Computed values

We ran optB88-vdW//rev-vdW-DF2 on the dissociation of adsorbed CCNH into adsorbed CCN and H on the Ni/Si-terminated NiSi(111) surface (remark: the same calculation in rev-vdW-DF2 missed its lab check) and found that its energy barrier for the surface reaction from the adsorbed initial state is 1.38 eV.
When the etch step *AlF3 + HF(g) → *AlF3-F + H (on 1 O) (HF splitting its H-F bond) on fluorinated α-Al2O3(1-102), with 8.2 terminal F and 8.2 bridging F per nm² (1.22 nm² slab model) is calculated with r2SCAN+rVV10 (remark: the saddle covers only a later part of the step; the surface is metastable, as it has a lower form), the zero-point contribution to the activation barrier measured from the adsorbed reactant is -0.03 eV and the ΔE$_{ZPE}$ of the transition state vs. separated reactants is 0.04 eV.
We ran HSE06-D3//r2SCAN+rVV10 on the NH$_{2}$/monoclinic HfO$_{2}$(001) adsorption system, bare surface (molecularly adsorbed at 0.95 per nm²) (remark: not checked against measurements; the surface is metastable, as it has a lower form) and found that its adsorption energy (negative if bound) is -1.63 eV.
We ran DD-r2SCAN + one-dimensional multiphonon theory with HSE06 coupling on the point defect Mn$_{Si}$ in zinc-blende Si$_{0.5}$Ge$_{0.5}$ (ordered alloy, total magnetic moment 2 μB for q = +1 and 3 μB for q = 0) (remark: may be a broken-symmetry spin state; the carrier changes its orbital on the way; from an extrapolated curve; such values missed their lab check badly, and real capture can be far faster) and found that its hole-capture cross section of the 0 charge state at 300 K, direct multiphonon process is 3.1e-15 cm².
When host O atom near the interface of a-HfO$_{2}$ on a-In$_{3}$GaZn$_{2}$O$_{8}$ (2.0 Å into the amorphous HfO2 from interface 1, total charge +1, reaction: O-H → H on another O, sought towards the channel's middle) is calculated with HISS (remark: one path at one site in one model; the end differs between HSE06 and r2SCAN; not checked against measurements), the E$_{FS}$ − E$_{IS}$ is 0.44 eV.
We ran GGA-PBEsol on the band of the antisymmetric Si-N stretch of N bonded to Hf and two Si (one mode per cell) at the reacting site before the step N-HfCl3* + NH3 → N-HfCl2(NH2)* + HCl (earlier: HfCl4 binds at N-H and loses Cl as HCl) on β-Si$_{3}$N$_{4}$(0001) with surface densities of 6.0 nm⁻² for NH$_{2}$ and 6.0 nm⁻² for NH (A$_{cell}$ = 1.5 nm²) (remark: such values missed their lab check in r2SCAN+rVV10) and found that its ω$_{harm}$ is 1032 cm-1.
We ran transition-state theory with Eckart tunneling on ωB97M-V//ωB97X-D3(BJ) on the gas-phase insertion WH2Cp2 + SiCl2 → WH(SiHCl2)Cp2 (remark: this method missed its lab check on rates; may be far slower at low pressure) and found that its log₁₀ reaction probability per collision (100 °C, high-pressure limit) is -11.6, its log₁₀ reaction probability per collision (200 °C, high-pressure limit) is -10.4, its log₁₀ reaction probability per collision (300 °C, high-pressure limit) is -9.6 and its log₁₀ reaction probability per collision (400 °C, high-pressure limit) is -9.0.
We ran HSE on YRh5 (P6/mmm) (r2SCAN structure) and found that its ballistic conductance per unit area across the (0001) plane is 1.18 ×10¹⁵ S/m², its ballistic conductance per unit area across the (10-10) plane is 0.823 ×10¹⁵ S/m², its ballistic conductance per unit area across the (11-20) plane is 0.863 ×10¹⁵ S/m² and its ballistic conductance per unit area across the (10-11) plane is 1.14 ×10¹⁵ S/m².
We ran r2SCAN+rVV10 on wurtzite-structure AlN with 8.33% of its cation sites occupied by La ((0001) layer biaxially strained by -2%, one Al$_{44}$La$_{4}$N$_{48}$ quasirandom cell, no configurational averaging) and found that its density is 3.867 g/cm³, its effective IR-active phonon frequency for E ⊥ c is 614 cm-1 and its effective polar-mode frequency along the c-axis is 553 cm-1.
We ran GGA-PBEsol on delafossite CoPdO$_{2}$ (cell and coordinates from the r²SCAN meta-GGA) and found that its (ρ₀λ)_a, constant mean free path is 15.2 ×10⁻¹⁶ Ω m², its ρ₀λ product along c (constant mean free path approximation) is 967 ×10⁻¹⁶ Ω m² and its resistivity times electron mean free path (same λ for all states, from the directional mean of the conductivity) is 22.7 ×10⁻¹⁶ Ω m².
We ran binary-encounter-Bethe (BEB) theory on Hartree-Fock orbitals with an ωB97M-V threshold on gaseous Ru(CO)3(OH2) (name: aquatricarbonylruthenium) (remark: not checked against measurements; Hartree-Fock's electronic state may differ from DFT's) and found that its σ$_{ion}$ (total, electron impact, 8 eV) is 0.148 Å², its σ$_{ion}$ (total, electron impact, 10 eV) is 0.888 Å², its σ$_{ion}$ (total, electron impact, 12 eV) is 1.82 Å², its σ$_{ion}$ (total, electron impact, 15 eV) is 3.09 Å², its σ$_{ion}$ (total, electron impact, 20 eV) is 5.54 Å² and its σ$_{ion}$ (total, electron impact, 30 eV) is 10.3 Å².
We ran transition-state theory on r2SCAN+rVV10 on the reaction Ru(dmbd)(CO)3 → Ru(dmbd)(CO)3* (between the inhibitors; Ru(dmbd)(CO)3 = tricarbonyl(2,3-dimethylbutadiene)ruthenium) at a full inhibitor layer of pyridine (bound by pyridine → pyridine*; 2.5 per nm²) on clean (0001) facet of Ru (at a gas pressure of 10 Pa, in a 1.57 nm² simulation cell) (remark: not checked against measurements; from a constrained structure, not a true saddle; the inhibitors move aside, over an unknown barrier; the top may be a constrained point on the way into the layer; with estimated vibrations) and found that its log10 of the pre-exponential factor for the reaction from the adsorbed state in s⁻¹ at 250 °C is 12.1 and its log10 k$_{fwd}$ (k$_{fwd}$ in s⁻¹, adsorbed reactant) at 250 °C is -6.8.